| crystal | system | functional | remark | result |
|---|---|---|---|---|
| gas-phase dissociation Mg(OH)(Me-amd)⁺ → Mg(OH) + Me-amd⁺ (rearranged) | Me-amd: N,N'-dimethylacetamidinato | ωB97M-V//ωB97X-D3(BJ) | not checked against measurements | dissociation energy at 0 K 4.97 eV |
| sixfold-coordinated site on ScF3(100) | reaction Sc* + NH3(g) → Sc(NH3)* at a top Sc atom (originally bonded to 6 F), 1.62 nm² slab cell | rev-vdW-DF2//r2SCAN+rVV10 | not checked against measurements; a state may be metastable | energy of reaction for ligand uptake -1.20 eV |
| H-covered Ge(110) | neutral Se atom on Ge's site, in-plane supercell area 1.36 nm² | RPBE//r2SCAN+rVV10 | r2SCAN+rVV10 missed its lab check; the dopant has lost some of that site's bonds | segregation energy from the sixth atomic layer to the top atomic layer, negative if favourable -0.82 eV; segregation energy from the sixth layer to the top layer, with the top-layer site's H leaving as ½ H2 (negative if favorable) -1.31 eV |
| gas-phase H2O activation by Ru(CH2CHCH2)2 through oxidative addition to yield RuH(CH2CHCH2)2(OH) | - | ωB97X-D3(BJ) | - | Hirshfeld partial charge on Ru in the reaction product 0.45 e |